Task: estimate the r²SCAN result for MnFe2Ge3 (Cmmm).
Answer: net magnetization 0.0 μ_B/atom

Q: What does HSEsol give for Cs15CuPd8I16Cl32 (Cm)?
A: The net magnetization is 0.0 μ_B/atom.

Q: What does r2SCAN+rVV10 give for KBa4C12H8 (P3m1)?
A: The net magnetization is 0.0 μ_B/atom.

Task: estimate the r2SCAN+rVV10 result for Cs3Sc4Se8 (R-3m).
Answer: net magnetization 0.0 μ_B/atom

Q: What does r²SCAN give for ThPd8 (I4/mmm)?
A: The net magnetization is 0.0 μ_B/atom.

Q: What does r2SCAN+rVV10 give for elemental silicon (P41212)?
A: The net magnetization is 0.0 μ_B/atom.

Task: estimate the r²SCAN result for LiZr2Ta2C3O2 (R-3m).
Answer: net magnetization 0.0 μ_B/atom

Q: What does r2SCAN+rVV10 give for Pt2Te3S (P-3m1)?
A: The net magnetization is 0.0 μ_B/atom.

Task: estimate the PBEsol result for Y3Ge2 (R-3).
Answer: net magnetization 0.0 μ_B/atom

Q: What does r2SCAN+rVV10 give for Na5Mg10In4GaTe20 (Pmn21)?
A: The net magnetization is 0.0 μ_B/atom.

Task: estimate the r²SCAN result for Ba2NiTiO6 (R3m).
Answer: net magnetization 0.0 μ_B/atom

Q: What does r²SCAN give for Pt2AuAl (P4/mmm)?
A: The net magnetization is 0.0 μ_B/atom.